Simulation summary

| Crystal | Symmetry | Method | Remark | Result | measured |
|---|---|---|---|---|---|
| BeEuO5Ta | C2/c, monoclinic | DFT (r2SCAN) | the magnetic order is undecided | maximum local magnetic moment 5.97 μ_B; net magnetization 0.75 T; energy of the lowest non-ferromagnetic order relative to the ferromagnetic state 0.4 meV per magnetic atom | - |
| Co2WGa | Fm-3m | DFT (r2SCAN) | - | maximum local magnetic moment 1.36 μ_B; net magnetization 0.69 T; Fermi-level spin polarization magnitude 91 %; energy of the lowest non-ferromagnetic order relative to the ferromagnetic state 93 meV per magnetic atom | - |
| Be2Gd2O5 | C2/c, monoclinic | DFT (PBE) | - | maximum local magnetic moment 6.79 μ_B; net magnetization 0.00 T; energy of the lowest non-ferromagnetic order relative to the ferromagnetic state -4 meV per magnetic atom | - |
| hexagonal rubidium trichloromanganate | - | r²SCAN+rVV10 | - | maximum local magnetic moment 4.36 μ_B; net magnetization 0.00 T; energy of the lowest non-ferromagnetic order relative to the ferromagnetic state -65 meV per magnetic atom | RbMnCl3 (phase not stated): ordered moment 3.9 μB (for Mn, 4.2 K, from (100)+(003)+(101) magnetic lines, neutron diffraction) |
| cubic perovskite F3RbV | - | r²SCAN+U+rVV10 | - | maximum local magnetic moment 2.27 μ_B; net magnetization 0.00 T; energy of the lowest non-ferromagnetic order relative to the ferromagnetic state -35 meV per magnetic atom | - |
| SSeTa | R3m, rhombohedral | DFT (r2SCAN) | the magnetic order is undecided | maximum local magnetic moment 0.33 μ_B; net magnetization 0.13 T; Fermi-level spin polarization magnitude 51 %; energy of the lowest non-ferromagnetic order relative to the ferromagnetic state 1 meV per magnetic atom | - |
| Cl5Mn2 | Cc, monoclinic | r²SCAN+U+rVV10 | - | maximum local magnetic moment 4.33 μ_B; net magnetization 0.00 T; energy of the lowest non-ferromagnetic order relative to the ferromagnetic state -3 meV per magnetic atom | - |
| F6K2MnZn | P4/mmm, tetragonal | r²SCAN+U | the magnetic order is undecided | maximum local magnetic moment 4.20 μ_B; net magnetization 0.00 T; energy of the lowest non-ferromagnetic order relative to the ferromagnetic state -26 meV per magnetic atom | - |
| IrMnRuTi | F-43m, cubic | r²SCAN+rVV10 | - | maximum local magnetic moment 3.76 μ_B; net magnetization 0.00 T; Fermi-level spin polarization magnitude 0.0 %; energy of the lowest non-ferromagnetic order relative to the ferromagnetic state -17.2 meV per magnetic atom | - |
| AlF6Mo | Fm-3m, cubic | DFT (r2SCAN) | - | maximum local magnetic moment 1.73 μ_B; net magnetization 0.00 T; energy of the lowest non-ferromagnetic order relative to the ferromagnetic state -2 meV per magnetic atom | - |
| MoN2Sr | P4/nmm, tetragonal | DFT (r2SCAN) | - | maximum local magnetic moment 0.54 μ_B; net magnetization 0.00 T; Fermi-level spin polarization magnitude 0.0 %; energy of the lowest non-ferromagnetic order relative to the ferromagnetic state -8 meV per magnetic atom | - |
| LiCo2O3 | C2/m | r²SCAN+U | - | maximum local magnetic moment 2.57 μ_B; net magnetization 0.00 T; energy of the lowest non-ferromagnetic order relative to the ferromagnetic state -22 meV per magnetic atom | - |
| BaMnO2 | P3121, trigonal | r²SCAN+U | - | maximum local magnetic moment 3.81 μ_B; net magnetization 0.00 T; energy of the lowest non-ferromagnetic order relative to the ferromagnetic state -86 meV per magnetic atom | - |
| Mg2MoO6V | R3, rhombohedral | DFT (r2SCAN) | - | maximum local magnetic moment 1.40 μ_B; net magnetization 0.34 T; Fermi-level spin polarization magnitude 100 %; energy of the lowest non-ferromagnetic order relative to the ferromagnetic state 18 meV per magnetic atom | - |
| Bi2ClGdO4 | P4/mmm, tetragonal | r²SCAN+rVV10 | - | maximum local magnetic moment 6.89 μ_B; net magnetization 0.00 T; energy of the lowest non-ferromagnetic order relative to the ferromagnetic state -1 meV per magnetic atom | - |
| Gd2CuBi2 | P63mc | DFT (r2SCAN) | the magnetic order is undecided | maximum local magnetic moment 7.17 μ_B; net magnetization 1.26 T; Fermi-level spin polarization magnitude 19 %; energy of the lowest non-ferromagnetic order relative to the ferromagnetic state 0.0 meV per magnetic atom | - |
| FeGe10 | P-3m1 | DFT (r2SCAN) | - | maximum local magnetic moment 2.03 μ_B; net magnetization 0.00 T; Fermi-level spin polarization magnitude 0.0 %; energy of the lowest non-ferromagnetic order relative to the ferromagnetic state -28.6 meV per magnetic atom | - |
| HgLi3 | P6/mmm, hexagonal | DFT (r2SCAN) | - | maximum local magnetic moment 0.03 μ_B; net magnetization 0.03 T; Fermi-level spin polarization magnitude 20 %; energy of the lowest non-ferromagnetic order relative to the ferromagnetic state 3 meV per magnetic atom | - |
| Cu2Cl3 | Imm2 | r²SCAN+rVV10 | - | maximum local magnetic moment 0.35 μ_B; net magnetization 0.11 T; Fermi-level spin polarization magnitude 94 %; energy of the lowest non-ferromagnetic order relative to the ferromagnetic state 13 meV per magnetic atom | - |
| As2MgMn3 | P-4m2, tetragonal | DFT (r2SCAN) | - | maximum local magnetic moment 3.99 μ_B; net magnetization 0.00 T; Fermi-level spin polarization magnitude 0.0 %; energy of the lowest non-ferromagnetic order relative to the ferromagnetic state -72 meV per magnetic atom | - |
| Co2CuO3 | P-3m1, trigonal | r²SCAN+U | - | maximum local magnetic moment 1.88 μ_B; Fermi-level spin polarization magnitude 28 % | - |
| Cl6CrW | P-31m, trigonal | r²SCAN+U+rVV10 | - | maximum local magnetic moment 2.66 μ_B; net magnetization 0.00 T | - |
| BiCePt | P63mc, hexagonal | DFT (r2SCAN) | - | maximum local magnetic moment 1.00 μ_B; Fermi-level spin polarization magnitude 0.0 % | - |
| GdPdZn | P-62m | DFT (PBE) | - | maximum local magnetic moment 6.97 μ_B; net magnetization 0.00 T; Fermi-level spin polarization magnitude 0.0 %; energy of the lowest non-ferromagnetic order relative to the ferromagnetic state -10 meV per magnetic atom | - |
| MoNi3O6 | C2, monoclinic | r²SCAN+U | the magnetic order is undecided | maximum local magnetic moment 1.69 μ_B; net magnetization 0.21 T; energy of the lowest non-ferromagnetic order relative to the ferromagnetic state -31.5 meV per magnetic atom | - |
| GeLi2Mn | P4/nmm, tetragonal | DFT (PBE) | - | maximum local magnetic moment 3.30 μ_B; net magnetization 0.00 T; Fermi-level spin polarization magnitude 0.0 %; energy of the lowest non-ferromagnetic order relative to the ferromagnetic state -193 meV per magnetic atom | - |
| Br8ReV2 | P2, monoclinic | r²SCAN+U | - | maximum local magnetic moment 2.51 μ_B; net magnetization 0.00 T; energy of the lowest non-ferromagnetic order relative to the ferromagnetic state -30.3 meV per magnetic atom | - |
| BaFe4O8Sr | P-31m, trigonal | r²SCAN+U | - | maximum local magnetic moment 3.65 μ_B; net magnetization 0.00 T; energy of the lowest non-ferromagnetic order relative to the ferromagnetic state -322 meV per magnetic atom | - |
| CuMn3Pt2Sb3 | Imm2, orthorhombic | DFT (r2SCAN) | - | maximum local magnetic moment 4.17 μ_B; net magnetization 0.87 T; Fermi-level spin polarization magnitude 65 %; energy of the lowest non-ferromagnetic order relative to the ferromagnetic state 95 meV per magnetic atom | - |
| CoCs2O3 | I212121, orthorhombic | r²SCAN+U | - | maximum local magnetic moment 2.87 μ_B; net magnetization 0.00 T; energy of the lowest non-ferromagnetic order relative to the ferromagnetic state -205 meV per magnetic atom | - |
| Li5Ni2NbO8 | P2 | hybrid DFT (HSE06) | - | maximum local magnetic moment 1.68 μ_B; net magnetization 0.00 T; energy of the lowest non-ferromagnetic order relative to the ferromagnetic state -1 meV per magnetic atom | - |
| CrF3 (chromic fluoride) | R-3c, rhombohedral | hybrid DFT (HSE06) | - | maximum local magnetic moment 2.42 μ_B; net magnetization 0.00 T; energy of the lowest non-ferromagnetic order relative to the ferromagnetic state -21 meV per magnetic atom | ordered moment 3 μB (rhombohedral VF3 type, for Cr, neutron diffraction) |